Computed values

crystal; symmetry; case; method; result; observed
CdI2-type magnesium dibromide; P-3m1; biaxial ε_∥ = +1%, (0001) plane; PBE+D3(BJ); "lowest zone-centre optic mode frequency (negative when imaginary) 93.61 cm^-1; average electronic part of the relative permittivity 3.411"; -
cubic BaTiO3; Pm-3m; -; DFT-PBEsol; "lowest zone-centre optic mode frequency (negative when imaginary) -197.5 cm^-1; average electronic part of the relative permittivity 6.796"; BaTiO3 (P4mm): electronic permittivity 5.8 (square of refractive index)
Sr3PbTi2O9; P4/mmm; -; SevenNet-l3i5 (machine-learned potential); lowest zone-centre optic mode frequency (negative when imaginary) -248.4 cm^-1; -
zinc silicon nitride (ZnSiN2); R3m; -; PET-MAD-S 1.6 (machine-learned potential); lowest zone-centre optic mode frequency (negative when imaginary) 181.8 cm^-1; -
Ca4As2Se; P-6m2; -; MACE-MPA-0 (machine-learned potential); lowest zone-centre optic mode frequency (negative when imaginary) 59.06 cm^-1; -
Sr2SnPbO6; I4/m; -; SevenNet-0 (machine-learned potential); lowest zone-centre optic mode frequency (negative when imaginary) -108.7 cm^-1; -
ordered Sn0.75Ge0.25; P-4m2; biaxially strained by -2.4% in the (001) plane, cell otherwise fixed; PET-OMAD-S (machine-learned potential); lowest zone-centre optic mode frequency (negative when imaginary) 33.06 cm^-1; -
barium fluorogermanate (BaGeF6); R-3m; -; DFT-PBE; lowest zone-centre optic mode frequency (negative when imaginary) 36.95 cm^-1; -
cubic zirconium(III) nitride; -; biaxially strained by +3% in the (001) plane, cell otherwise fixed; DFT-PBEsol; lowest zone-centre optic mode frequency (negative when imaginary) 419.1 cm^-1; -
Ga6PAs2Sb3; P3m1; -; DFT (r2SCAN); lowest zone-centre optic mode frequency (negative when imaginary) 34.46 cm^-1; -
InGaAl2Sb4; P3m1; biaxially strained by -3% in the (0001) plane, cell otherwise fixed; PET-MAD-S 1.6 (machine-learned potential); lowest zone-centre optic mode frequency (negative when imaginary) 28.84 cm^-1; -
Ag2PdBr4; P4/mmm; -; DFT-PBEsol; lowest zone-centre optic mode frequency (negative when imaginary) -83.76 cm^-1; -
BeCd2HgSe4; Pm; -; PET-OMAD-S (machine-learned potential); lowest zone-centre optic mode frequency (negative when imaginary) 25.46 cm^-1; -
CsPbBr2I; P4/mmm; biaxially strained by +1.6% in the (100) plane, cell otherwise fixed; DFT-PBEsol; lowest zone-centre optic mode frequency (negative when imaginary) -30.75 cm^-1; -
SnV3Ge4; P-43m; -; MACE-MPA-0 (machine-learned potential); lowest zone-centre optic mode frequency (negative when imaginary) -63.42 cm^-1; -
tin(II) oxide (SnO); -; two-dimensional crystal, isotropic in-plane strain of +1%; DFT (LDA); lowest zone-centre optic mode frequency (negative when imaginary) 110.7 cm^-1; -
ordered AlTe0.5Se0.5; R3m; -; PET-MAD-S 1.6+D3(BJ) (machine-learned potential); lowest zone-centre optic mode frequency (negative when imaginary) 57.96 cm^-1; -
L12 HfIr3; -; -; PET-OMat-S (machine-learned potential); lowest zone-centre optic mode frequency (negative when imaginary) 123.5 cm^-1; -
CuGaBSe4; I-4; -; MACE-MPA-0 (machine-learned potential); lowest zone-centre optic mode frequency (negative when imaginary) 76.28 cm^-1; -
MgBeZn2S4; R3m; -; PET-MAD-S 1.6 (machine-learned potential); lowest zone-centre optic mode frequency (negative when imaginary) 59.08 cm^-1; -
ordered HgS0.5Se0.5; P3m1; biaxial ε_∥ = -1%, (0001) plane; DFT-PBE; lowest zone-centre optic mode frequency (negative when imaginary) 20.82 cm^-1; -
CaCd2ZnO4; Pm; -; SevenNet-0 (machine-learned potential); lowest zone-centre optic mode frequency (negative when imaginary) 64.65 cm^-1; -
TaSbSe5; I4mm; -; PET-OMat-S (machine-learned potential); lowest zone-centre optic mode frequency (negative when imaginary) -28.88 cm^-1; -
RbCuVN2; P-4m2; -; MACE-MPA-0 (machine-learned potential); lowest zone-centre optic mode frequency (negative when imaginary) 37.31 cm^-1; -